DFT results

Within PBEsol, marcasite-type OsAs<sub>2</sub> is found to have a mean frequency-normalised phonon broadening at room temperature from Boltzmann transport with the PBEsol functional of 0.4 %, a smallest principal value of the PBEsol lattice thermal conductivity tensor at room temperature of 29.80 W m-1 K-1, an anisotropy factor of κ<sub>lat</sub> at room temperature (maximum/minimum, PBEsol functional) of 1.1, a largest eigenvalue of the κ<sub>l</sub> tensor at room temperature (Peierls–Boltzmann equation, DFT-PBEsol) of 32.41 W m-1 K-1, a MFP above which phonons contribute half of κ<sub>L</sub> at room temperature from the Boltzmann transport equation with PBEsol of 81.3 nm and an average κ<sub>L</sub> at room temperature without isotope scattering (PBEsol, phonon BTE) of 31.75 W m-1 K-1. Within PBEsol, ThCe<sub>2</sub>O<sub>6</sub> (Immm, orthorhombic) is found to have a mean frequency-normalised phonon broadening at room temperature from Boltzmann transport with the PBEsol functional of 2.2 %, a lattice thermal conductivity along the least conductive direction at room temperature (BTE, PBEsol) of 9.36 W m-1 K-1, a κ<sub>L</sub>,max/κ<sub>L</sub>,min at room temperature from the PBEsol phonon BTE of 1.15, a largest eigenvalue of the κ<sub>l</sub> tensor at room temperature (Peierls–Boltzmann equation, DFT-PBEsol) of 10.76 W m-1 K-1, a MFP above which phonons contribute half of κ<sub>L</sub> at room temperature from the Boltzmann transport equation with PBEsol of 22.7 nm and an average κ<sub>L</sub> at room temperature without isotope scattering (PBEsol, phonon BTE) of 10.15 W m-1 K-1. Tl<sub>2</sub>Te<sub>3</sub> (dithallium tritelluride) (C2/c, monoclinic) (temperature: 300) was studied in Boltzmann equation in PBEsol (remark: relaxed again to a volume 8% smaller than its try's), where its mean frequency-normalised phonon broadening at room temperature from Boltzmann transport with the PBEsol functional equals 12.4 %.